DFT results

## monoclinic NbHf$_4$C$_5$ (C2/m), hafnium-site titanium (site 1 of 2), 1 out of 12
GGA-PBEsol results
electronic density of states near the Fermi level (within about 0.4 eV): 0.219 states/eV per atom

## W2Rh9Zn (P4/mmm)
HSE results
electronic density of states near the Fermi level (within about 0.4 eV): 0.479 states/eV per atom

## Nb5Te (Cmmm)
r²SCAN results
electronic density of states near the Fermi level (within about 0.4 eV): 0.711 states/eV per atom

## tetragonal SnGa$_2$Au$_5$La (P4/mmm), gallium-site zinc, 1 out of 8
GGA-PBEsol results
electronic density of states near the Fermi level (within about 0.4 eV): 0.404 states/eV per atom

## ScPd2Cu (P4/mmm), Cd substituting for Pd, 1 in 16
HSE results
electronic density of states near the Fermi level (within about 0.4 eV): 0.366 states/eV per atom

## trigonal TiZr$_4$HfN$_6$ (P3m1), zirconium-site molybdenum (site 1 of 4), 1 out of 16
HISS results
electronic density of states near the Fermi level (within about 0.4 eV): 0.263 states/eV per atom

## hexagonal Cr$_3$Zr$_2$Si (P6$_3$/mmc)
N12 results
electronic density of states near the Fermi level (within about 0.4 eV): 0.942 states/eV per atom

## hexagonal Sc$_2$AsTe (P6$_3$/mmc), (11$\bar{2}$0) facet, film thickness 3.9 Å
r²SCAN results
electronic density of states near the Fermi level (within about 0.4 eV): 0.660 states/eV per atom

## monoclinic Sn$_5$AlZr$_{10}$ (C2/m), near configuration
HSEsol results
electronic density of states near the Fermi level (within about 0.4 eV): 0.437 states/eV per atom

## hexagonal Zn$_3$Zr (P6$_3$/mmc), neutral zinc vacancy, calculated in a cell of 24 atoms
r²SCAN results
electronic density of states near the Fermi level (within about 0.4 eV): 0.417 states/eV per atom

## rhombohedral NiCo$_2$FeSe$_6$ (R3), neutral selenium interstitial, calculated in a cell of 30 atoms
r²SCAN results
electronic density of states near the Fermi level (within about 0.4 eV): 0.554 states/eV per atom

## trigonal Pt$_4$HfSe$_{10}$ (P$\bar{3}$m1), neutral platinum interstitial, calculated in a cell of 45 atoms
mBEEF results
electronic density of states near the Fermi level (within about 0.4 eV): 0.145 states/eV per atom

## trigonal W$_3$TaS$_5$Se$_3$ (P3m1), neutral tungsten vacancy (site 1 of 3), calculated in a cell of 36 atoms
optB88-vdW results
electronic density of states near the Fermi level (within about 0.4 eV): 0.362 states/eV per atom

## monoclinic AlAg$_2$ (Cm), neutral aluminum-on-silver antisite defect (site 4 of 4), calculated in a cell of 36 atoms
OFR2 results
electronic density of states near the Fermi level (within about 0.4 eV): 0.275 states/eV per atom

## trigonal AlCo$_2$Si$_2$ (P$\bar{3}$m1), aluminum-site vanadium, 1 out of 6
HSE results
electronic density of states near the Fermi level (within about 0.4 eV): 0.183 states/eV per atom

## orthorhombic Al$_8$Cu$_2$IrRu (C222)
r2SCAN+SOC results
electronic density of states near the Fermi level (within about 0.4 eV): 0.357 states/eV per atom

## trigonal Nb$_2$C (niobium hemicarbide) (P$\bar{3}$m1), niobium-site bismuth, 1 out of 18
DFT-LDA results
electronic density of states near the Fermi level (within about 0.4 eV): 0.452 states/eV per atom

## Ir3Ni5 (Cmmm)
MS0 results
electronic density of states near the Fermi level (within about 0.4 eV): 1.263 states/eV per atom

## rhombohedral CuAuRh$_2$Mg$_4$ (R$\bar{3}$m), neutral rhodium vacancy, calculated in a cell of 32 atoms
GGA-PBEsol results
electronic density of states near the Fermi level (within about 0.4 eV): 0.400 states/eV per atom

## cubic zirconium(IV) carbide, carbon-site bromine, 1 out of 16
GGA-PBEsol results
electronic density of states near the Fermi level (within about 0.4 eV): 0.235 states/eV per atom

## tetragonal AuPd$_6$Pt (P4/mmm)
TM results
electronic density of states near the Fermi level (within about 0.4 eV): 1.563 states/eV per atom

## orthorhombic IrPdYb (Imma)
HSE results
electronic density of states near the Fermi level (within about 0.4 eV): 0.323 states/eV per atom

## Y3Pd4Ga4 (C2/m), Pb substituting for Ga, 1 in 12
HISS results
electronic density of states near the Fermi level (within about 0.4 eV): 0.419 states/eV per atom

## monoclinic ZrHf$_3$C$_3$N (Cm)
HSE results
electronic density of states near the Fermi level (within about 0.4 eV): 0.130 states/eV per atom